DFT results

1. ordered Ba0.5Sr0.5CaSn (space group Pmn2_1, orthorhombic): DFT-HSE06 formation energy from the elements -0.75 eV/atom